[r2SCAN ΔSCF on r2SCAN+rVV10 geometries] Mo(110)-(2×1)-O (θ = 1/2, 3-fold hollow sites), C atom (bonded to H, C and N; one of 2 alike) of intact adsorbed imidazole, θ = 0.89 nm⁻² (remark: not checked against measurements; at best metastable, as a reacted form is lower): core-level C 1s binding-energy shift (relative to C bonded to H, C and N in gaseous imidazole, a mean over 2 such atoms, after adding the adsorbate-free surface's work function) = -0.35 eV, initial-state part of the C 1s shift (relative to C bonded to H, C and N in gaseous imidazole, a mean over 2 such atoms, after adding the adsorbate-free surface's work function) = 2.23 eV, final-state (screening) part of the C 1s shift (relative to C bonded to H, C and N in gaseous imidazole, a mean over 2 such atoms, after adding the adsorbate-free surface's work function) = -2.58 eV
[DFT-HSE06] Si2N2O [No. 36], boron atom occupying a silicon lattice site complexed with a phosphorus atom occupying a silicon lattice site (BSi–PSi), charge +1, spin 1/2, about C1 symmetry, nucleus: P with 1 O at 1.56 Å and 3 N at 1.63 to 1.66 Å, part of the defect, 4.17 Å from the atom with the most spin (remark: not fully relaxed): spin density integrated over the atom's Voronoi cell = 0.001 electrons, p-projected spin magnetization within the atom's PAW sphere = 0.001 electrons